Simulation summary

[r²SCAN+rVV10 with independent particles and HSE06's gap, where absorption reaches 1 per μm] α-cesium antimony chloride in P-3m1 (remark: by direct transitions alone, 0.14 eV above the indirect gap): photon energy at which the absorption coefficient reaches 1 μm⁻¹ = 3.03 eV
[HSE06] Ba9Nb2O8(PO4)4 in P-3m1: theoretical bandgap energy = 6.53 eV
[r²SCAN] RuIr3B in R3m: net transport spin polarization along the majority-spin direction = 0.0 %, minimum plasma energy ħω_p over all directions = 3.80 eV, max. eigenvalue of the ω_p tensor = 7.46 eV, resistivity scaling figure of merit ρ_0 × λ = 6.7 10⁻¹⁶ Ω m², ρλ along the best axis = 5.2 10⁻¹⁶ Ω m², resistivity times electron mean free path along the axis where the product is largest = 16.4 10⁻¹⁶ Ω m²
[r²SCAN with independent particles and HSE06's gap, at 589 nm] CsCdScSe3 in Cmcm: optical birefringence at λ = 589 nm (provided ħω is below the direct bandgap) = 0.273, refractive index at 589 nm (for photon energies below the direct gap) = 2.56
[r²SCAN] Rb5LaO4 in Pmmn: electronic contribution to the dielectric constant = 2.92, lowest optical phonon frequency = 38 1/cm, highest phonon frequency = 498 1/cm
[r²SCAN, averaged at 300 K] LiMg4Sb3 in R-3m: direction-averaged hole mass = 0.40 m0
[r²SCAN] YbOs2P2 in I4/mmm: ρ(300 K) for 8 nm × 8 nm wire from r2SCAN = 18.5 μΩ cm
[r²SCAN] alpha-sodium metavanadate in C2/c: net spin moment = 0.00 μB/atom